crystal  space group  method  result
CuNi2AsO6  No. 146  r2SCAN+U  hole effective mass in the ab plane 8.0 m_0; hole effective mass along the c axis 11 m_0
SrGeSeO6  No. 163  r2SCAN  hole effective mass in the ab plane 8.6 m_0; hole effective mass along the c axis 9.2 m_0
ScWMoO6  No. 163  r2SCAN+U  hole effective mass in the ab plane 6.3 m_0; hole effective mass along the c axis 16 m_0
CsK2Ho(PO4)2  No. 164  r2SCAN  hole effective mass in the ab plane 7.2 m_0; hole effective mass along the c axis 4.2 m_0
NiAu2(CN)8·8H2O  P-1  r2SCAN+rVV10  mh* along a 48 m_0
C12H14O6  No. 20  r2SCAN+rVV10  mh* along a 3.8 m_0; hole effective mass along the b axis 48 m_0
YAgNiF6  No. 163  r2SCAN+U  hole effective mass in the ab plane 29 m_0; hole effective mass along the c axis 14 m_0
CsNa2YCl6  No. 146  r2SCAN+rVV10  hole effective mass in the ab plane 3.5 m_0; hole effective mass along the c axis 17 m_0
Ga2SiTe  No. 122  r2SCAN+rVV10  hole effective mass in the ab plane 0.30 m_0; hole effective mass along the c axis 0.38 m_0
Dy4B6O15  C2/c  r2SCAN  effective hole mass along a direction tilted 2° from the normal to the b–c plane 3.9 m_0; hole effective mass along the b axis 6.2 m_0; hole mass 2° off the c-axis 26 m_0
ZnNiGe2O6  No. 15  r2SCAN+U  hole effective mass along the c axis 2.5 m_0; hole effective mass along the b axis 6.2 m_0; effective hole mass mh along the reciprocal axis a* 41 m_0
Rb2DyYTe4  No. 10  r2SCAN+rVV10  hole effective mass along the b axis 0.38 m_0; mh* along a 0.38 m_0; out-of-plane hole effective mass (⊥ ab) 2.6 m_0